First-principles data

ordered Mg0.5Zn0.5O (Pmc2_1, no. 26), tungsten dopant on a zinc site, ordered phase of the alloy / DD-RSH-CAM / W–O nearest-neighbour bond length for charge +4 1.79 Å / off-center displacement of W (charge state +4) 0.25 Å / W–O nearest-neighbour bond length for charge +3 1.82 Å / off-center displacement of W (charge state +3) 0.29 Å / W–O nearest-neighbour bond length for charge +2 1.92 Å / off-center displacement of W (charge state +2) 0.32 Å
rhombohedral BaTiO3 (R3m), W on Ti's site / DD-RSH-CAM / W–O nearest-neighbour bond length for charge +2 1.86 Å / off-center displacement of W (charge state +2) 0.17 Å / W–O nearest-neighbour bond length for charge +1 1.86 Å / off-center displacement of W (charge state +1) 0.16 Å
α-NbO2 (I41/a), interstitial W / DD-RSH-CAM (remark: this charge state isn't settled) / W–O nearest-neighbour bond length for charge +4 2.08 Å / W–O nearest-neighbour bond length for charge +2 2.08 Å / W–O nearest-neighbour bond length for charge 0 2.08 Å